Simulation summary

In$_2$MoO$_6$ (P4$_2$/mnm, tetragonal) / phonons at Γ and the response to a field (r2SCAN) / static permittivity, as AMSET was given it: 39.1 / polar phonon's effective energy: 74 meV